With HSE06, we obtain for In2SnS5 (space group P1) a computed band gap of 2.6 eV. Calculations on Al₃B₃Sb₄As₂ (space group P3m1) (ε_biax = -1.6% in the (0001) plane) with HSE06 yield a computed band gap of 0.0 eV.